Computed values

Calculations on monoclinic La₆AgN₃ (P2₁/m, No. 11) with r2SCAN+rVV10 yield an EFG tensor eigenvalue V_zz for Ag of -6.72 ×10²¹ V/m² and a quadrupole asymmetry parameter for silver of 0.85.
With r2SCAN shifted to the HSE06 gap, we obtain for Rb2Mg3NbF12 (R-3m) a static refractive index n(0) of 1.42, a clamped-ion dielectric permittivity ε(∞) of 2.01, a RI at 589 nm of 1.43, a static electronic birefringence of 0.001, a Δn at 589 nm of 0.001 and a threshold energy for direct absorption of 1 per micrometer of 6.63 eV.
With r²SCAN, we obtain for Ca2AuZn (P21/m) a plasma energy ħω_p of 4.52 eV, an rms electron group velocity at E_F of 5.53 ×10⁵ m/s, an interconnect figure of merit ρλ of 14.5 ×10⁻¹⁶ Ω m², a minimum plasma frequency of 3.47 eV, a maximum plasma energy ħω_p of 5.61 eV and a resistivity scaling figure of merit ρλ for the best axis of 9.96 ×10⁻¹⁶ Ω m².
Calculations on trigonal SnAs₄Te₇ (P3̄m1, No. 164) with r2SCAN shifted to the HSE06 gap + SOC yield a n_o(589 nm) of 4.00 and a refractive index along the c axis at 589 nm of 4.89.
Calculations on cubic ScAg₂Ga (F4̄3m, No. 216) with r²SCAN yield a plasma energy ħω_p of 4.85 eV, an rms electron group velocity at E_F of 6.03 ×10⁵ m/s and an interconnect figure of merit ρλ of 13.6 ×10⁻¹⁶ Ω m².
Calculations on MgNi2TeO6 (P21/c) with r2SCAN+U yield an effective mass of electrons of 0.40 m_e.
With r²SCAN, we obtain for orthorhombic Ga₂Mo₃O₁₂ (Pbcn, No. 60) a density-of-states mass of conduction electrons of 9.1 m_e, an effective density of states for electrons at T = 300 K of 6.9e+20 cm⁻³, a spacing of the two lowest CBs of 0.00 eV, a valence-band hole effective mass of 5.8 m_e, a m*_DOS,h of 4.5 m_e and a valence-band effective DOS at 300 K of 2.4e+20 cm⁻³.
With HSE06, we obtain for orthorhombic Ca₂CrO₄ (Pna2₁, No. 33) a calculated band gap of 3.63 eV.
Calculations on HfZrTiRh (Imm2) with r²SCAN yield an absolute value of the spin moment μ_S at the Ti site (SOC included) of 0.65 Bohr magnetons.
Calculations on tetragonal CoPd₄Pt₄ (I4/mmm, No. 139) with r²SCAN yield an imaginary dielectric function ε_2 (interband only) at 3 eV of 12 and an imaginary dielectric function ε_2 (interband only) at 5 eV of 4.7.
Calculations on CoTaSe4 (Pmn21) with r2SCAN+rVV10 yield a heat of formation of -0.67 eV per atom.
Calculations on tetragonal Y₂CrAlC (P4/mmm, No. 123) with r²SCAN yield a heat of formation of -0.37 eV per atom.
Calculations on orthorhombic MoGaGe (Fdd2, No. 43) with r²SCAN yield an imaginary dielectric function ε_2 (interband only) at 3 eV of 14 and an imaginary dielectric function ε_2 (interband only) at 5 eV of 21.
With r²SCAN, we obtain for Co3Al3Si (R-3m) a fractional change in magnetic moment per fractional change in volume of 1.93 and an incompressibility K of 172 GPa.
Calculations on tetragonal ZrTaSb (I4/mmm, No. 139) with r²SCAN yield an imaginary dielectric function ε_2 (interband only) at 3 eV of 12 and an imaginary dielectric function ε_2 (interband only) at 5 eV of 12.
With r2SCAN+rVV10, we obtain for trigonal NaTlSnBr₆ (P3̄1c, No. 163) an EFG tensor eigenvalue V_zz for Sn of -0.20 ×10²¹ V/m², a quadrupole asymmetry parameter for tin of 0.00, an EFG tensor eigenvalue V_zz for Br of 38.6 ×10²¹ V/m², a quadrupole asymmetry parameter for bromine of 0.22, a magnitude of C_Q(Br) of 288 MHz and a highest Br NQR frequency of 145 MHz.